Calculated properties

BiSbS3, Sn on the Bi site (SnBi) in a sheet, on 1 of 4 sublattice sites / DFT (PBEsol) / work function: 5.51 eV
NbSSe [Pm, No. 6] / PBE+D3(BJ) / unit-cell edge length a: 5.839 Å / cell parameter along the b axis: 3.366 Å / unit-cell parameter c: 6.377 Å / volumetric mass density: 5.690 g/cm³ / average nearest-neighbour interatomic distance: 2.501 Å / ∠(a, c) of the conventional cell: 108.3 deg
orthorhombic MgGeN2, (010) surface plane, 6.6-Å-thick slab / PBE0@PBE / ionization potential: 6.71 eV
ZnPd4Mn [P21/m, No. 11], (010) surface plane, 6.2-Å-thick slab / DFT-LDA (remark: not the ground state; doubtful: it includes the strain energy of another functional's geometry) / surface energy per unit area: 2.09 J/m²
BiAgS2 [R-3m, No. 166], (11-20) surface plane, 4.0-Å-thick slab / DFT (PBEsol) / theoretical band-gap energy: 1.26 eV [lab value: bulk BiAgS2 (phase not stated): optical gap = 0.9 eV (reflectivity)]
HfSnS2Te2, sheet / DFT (PBE) / density of states within about 0.4 eV of the Fermi energy: 0.231 states/eV per atom
TaMoSe4, Bi substituting for Ta in a sheet, 16.7% Bi / RPBE / work function: 5.21 eV
pyrite-type PtBi2 [Pa-3], (001) surface, 13.4 Å film / rev-vdW-DF2 / work function: 4.26 eV
ScInO3 [R-3], (0001) surface, 9.6 Å film / MACE-MPA-0+D3(BJ) (machine-learned potential) / surface energy per unit area: 1.66 J/m²
cubic AlF3, neutral F vacancy (VF), cell size N_atoms = 32 / LAK / total spin moment per cell: 1 Bohr magnetons / maximum local spin moment: 0.079 Bohr magnetons
CuAuSb2 [P-3m1, No. 164], (10-10) surface plane, 3.7-Å-thick slab / DFT (PBEsol) / surface energy per unit area: 0.41 J/m²
ordered GaTe0.5Se0.5 [P63mc, No. 186], nanosheet, 4-layer stack / PBE+D3 / electron band mass: 0.15 m_e
GaBAl6P8 [P1, No. 1] / PET-OMat-S (machine-learned potential) / average volume per atom: 19.6 Å³/atom
Co3Ti3GeSi2 [P-62m, No. 189], Sb on the Si site (SbSi), Sb doping level: 16.7% / DFT (r2SCAN) / unit-cell edge length a: 6.068 Å / unit-cell parameter c: 3.771 Å / average distance from the dopant site to its 9 nearest neighbors: 2.650 Å / ΔV/V (per-atom volumes): 2.703 %
Sr2ZrTiO6 [Fm-3m] / DFT (PBE) / average volume per atom: 13.3 Å³/atom
Ni2GeO4 [Fd-3m], neutral O vacancy, 28-atom cell / DFT (PBEsol) / maximum change in position of a host atom: 0.192 Å
ZnTe [P6422, No. 181] / DFT (r2SCAN) / unit-cell edge length a: 4.297 Å / unit-cell parameter c: 9.715 Å
ZrHfN2 [P4/mmm], (110) surface, 4.5 Å film / DFT (PBEsol) / work function: 2.82 eV
AgCu [P4/nmm], (110) surface, 7.9 Å film / DFT-LDA (remark: doubtful: it includes the strain energy of another functional's geometry) / surface energy per unit area: 1.52 J/m²
reidite (ZrSiO4) [I41/a, No. 88], (001) surface plane, 8.0-Å-thick slab / PET-OMAD-S+D3(BJ) (machine-learned potential) / surface energy per unit area: 1.47 J/m²
SnSi3 [R3m], (11-20) surface, 8.1 Å film, hydrogen-capped / HSEsol / ionization potential: 5.05 eV
InGaSe2 [R3m], neutral Se vacancy (next to 3 In), under -1.6% of biaxial strain in the (0001) plane (on the ordered crystal's own axes), 28-atom cell, from the pure elements / PET-OMat-S (machine-learned potential) (remark: doubtful: it includes the strain energy of another functional's geometry) / defect formation enthalpy ΔHf: 1.19 eV
Al2InAs3 [C222, No. 21], Ge on the As site (GeAs) (next to 3 Al and 1 In), on 1 of 12 sublattice sites / DFT (PBEsol) / unit-cell edge length a: 5.786 Å / cell parameter along the b axis: 17.59 Å / unit-cell parameter c: 5.799 Å / average distance from the dopant site to its 4 nearest neighbors: 2.508 Å / ΔV/V (per-atom volumes): 0.380 %
rutile TiO2, (110) surface plane, 13.1-Å-thick slab / RPBE / EA: 4.99 eV [lab value: TiO2 (rutile, P42/mnm): electron affinity = 4 eV (single crystal, derived from Au barrier height, assuming effective mass 9 m0, Au Schottky barrier)]